Crystal, Symmetry, Case, Functional, Remark, Result
trigonal RbTlZn2P2, P-3m1, -, PET-OMat-S (machine-learned potential), -, G_H 20.58 GPa; VRH Young's modulus 51.90 GPa; C11 94.56 GPa; C12 31.38 GPa; C13 16.27 GPa; C33 41.49 GPa
cubic K3SeF, Pm-3m, -, DFT (PBEsol), -, CBM effective mass 0.29 m₀
PtN2, Pa-3, -0.5% biaxial strain in the (111) plane, PET-MAD-S 1.6 (machine-learned potential), -, strain energy E_s 0.704 meV atom⁻¹; mean in-plane stress (negative in compression) -2.438 GPa
cubic BaSrTiRuO6, F-43m, +1.5% axial strain in the [111] direction, HSE06 hybrid DFT, -, maximum local spin moment 1.485 μ_B
triclinic SnSbF5, P1, -, r²SCAN+rVV10, doubtful, directionally averaged hole effective mass (harmonic mean) 4.343 m₀
trigonal Sc4TiMnPt6, P-3m1, -, r2SCAN meta-GGA, -, net magnetic moment μ 0.32 μ_B/atom
monoclinic ScYSe3, P2_1/m, -, MGGAC, -, directionally averaged hole effective mass (harmonic mean) 0.594 m₀
rhombohedral Mg7S5Se2, R-3m, -, mBJ, -, directionally averaged hole effective mass (harmonic mean) 0.629 m₀
tetragonal CaTiRhP2, I-4m2, -, DFT (PBEsol), -, ΔE_f -1.08 eV per atom
cubic MgMnCuPt, F-43m, -, r2SCAN meta-GGA, not the ground state, volume 14.7 A^3/atom
Cu2HgGeSe2Te2, C2, -, DFT (PBEsol), -, volume 25.4 A^3/atom
trigonal ordered In0.5Al0.5As, P3m1, -, DFT-LDA, -, theoretical smallest direct gap 0.581 eV